Simulation summary

| Formula | Symmetry | System | Method | Result |
|---|---|---|---|---|
| monoclinic Ba$_{2}$Sr$_{2}$ZrW$_{3}$O$_{6}$N$_{6}$ | C2 | - | r2SCAN+rVV10 | bulk modulus 166 GPa |
| trigonal Mg$_{7}$O$_{6}$(OH)F(0001) slab | P$\bar{3}$m1 | against: CdTe | HSE06, as a correction to r2SCAN+rVV10 | ionisation energy by HSE06 8.78 eV; electron affinity by HSE06 2.34 eV |
| monoclinic dibismuth trisulfate | C2/c | - | hybrid DFT (HSE06) | computed band gap 6.0 eV |
| RbNbW2O9 | Cmm2 | - | DFT (r2SCAN) | density 6.11 g/cm³; energy above competing phases -10 meV/atom; cohesive energy 6.27 eV/atom |
| orthorhombic ThTeS | Pnma | elements: metals | DFT (r2SCAN) | energy of the cheapest swap of two unlike atoms 8.06 eV |
| orthorhombic NiPd$_{3}$Si$_{4}$(120) slab | Pmc2$_{1}$ | treated as non-magnetic | DFT (r2SCAN) | surface energy 1.3 J/m2 |
| trigonal Hf$_{9}$C$_{6}$As$_{4}$ | P$\bar{3}$m1 | - | DFT (PBEsol) | density 11.75 g/cm³; energy above competing phases 65 meV/atom; states at Fermi level 0.39 per eV per atom |
| La2CdNiO6 | P21/c | - | DFT (r2SCAN) | volume 13 Å³/atom |